Calculated properties

SevenNet-l3i5 (machine-learned potential) run on ZnLa3O (Pm-3m) finished: longitudinal speed of sound in a polycrystal = 3.531 km/s, transverse speed of sound in a polycrystal = 1.696 km/s, elastic Debye temperature = 191.0 K
WC run on In3SSe (P2/m) finished: density of states within about 0.2 eV of the Fermi level = 0.219 states/eV per atom
PET-OMat-S (machine-learned potential) run on FeCo2Ga3 (P4/mmm) finished: lowest optical phonon at the zone centre (negative if imaginary) = 118.0 cm⁻¹
rVV10 run on VSnPtSe6 (vanadium tin platinum selenide) (Cm) (remark: without LO-TO splitting) finished: highest zone-center phonon frequency = 224 cm⁻¹